First-principles data

PBEsol gives monoclinic lithium titanium carbide LiTi₂C (space group Cm, monoclinic) a DOS near E_F (about ±0.4 eV) of 0.804 states/eV per atom.
rev-vdW-DF2 predicts that tetragonal Au₃AsSe₄ (space group I4̄2m, tetragonal) has a DOS near E_F (about ±0.4 eV) of 0.465 states/eV per atom.
r2SCAN+D3(BJ)-ATM gives monoclinic tantalum niobium tungsten boride TaNbW₂B₂ (space group Pm, monoclinic) a DOS near E_F (about ±0.4 eV) of 0.352 states/eV per atom.
PBEsol predicts that tetragonal ordered Cu₄Sn₀.₅Si₀.₅ (space group P4/m, tetragonal) (remark: doubtful) has a DOS near E_F (about ±0.4 eV) of 0.259 states/eV per atom.
r2SCAN gives tetragonal Mn₂GeSiAs₄ (space group I4̄, tetragonal) (remark: not the ground state) a DOS near E_F (about ±0.4 eV) of 0.115 states/eV per atom, a near-E_F spin polarization of 7.62 % and a largest local spin magnetic moment μ_spin of 4.398 μ_B.
r2SCAN predicts that Au6Bi3Te2Se (space group Cm) (on the lattice of Au6Sb3Te2Se) has a DOS near E_F (about ±0.4 eV) of 0.359 states/eV per atom.
vdW-DF-cx predicts that monoclinic Y-Zr-Sn compound YZrSn₂ (space group Pm, monoclinic) has a DOS near E_F (about ±0.4 eV) of 0.452 states/eV per atom.
PBEsol predicts that tetragonal Pt-Ag-Li-Au compound Pt₄Ag₆LiAu (space group I4/mmm, tetragonal) (remark: doubtful) has a DOS near E_F (about ±0.4 eV) of 0.479 states/eV per atom.
r2SCAN predicts that Ga4B3Sb7 (space group R3m) has a DOS near E_F (about ±0.4 eV) of 0.050 states/eV per atom.
r2SCAN predicts that tetragonal Cd-Ir-Ag compound Cd₃Ir₂Ag (space group P4/mmm, tetragonal) has a DOS near E_F (about ±0.4 eV) of 0.436 states/eV per atom and a highest Γ-point phonon frequency of the simulation cell of 189.7 cm-1.
PBEsol predicts that monoclinic titanium molybdenum niobium carbide TiMoNbC₃ (space group C2, monoclinic) (remark: doubtful: it relaxed to a cell whose proportions differ from the given one's by over 8%) has a DOS near E_F (about ±0.4 eV) of 0.396 states/eV per atom and a highest Γ-point phonon frequency of the simulation cell of 702.1 cm-1.
HSE06 gives monoclinic calcium indium antimonide CaIn₄Sb₂ (space group C2/m, monoclinic) a DOS near E_F (about ±0.4 eV) of 0.414 states/eV per atom and a highest Γ-point phonon frequency of the simulation cell of 183.2 cm-1.